formula & case & functional & remark & -1/-2 trap level above the valence band edge of amorphous In2O3 [eV] \\
\hline
O_i point defect near the interface of a-HfO2 on a-In2O3 & 1.7 Å into the amorphous HfO2 from interface 2, bonded to 2 In + 1 O at charge +2, bonded to 2 Hf + 1 In at charge -2 & r2SCAN & one site in one model; a metastable level in HSE06; includes a wider rearrangement of the stack; the defect moves or rebonds away from this site; not converged with the cell's size; the same calculation in HSE06 missed its lab check & 0.15 \\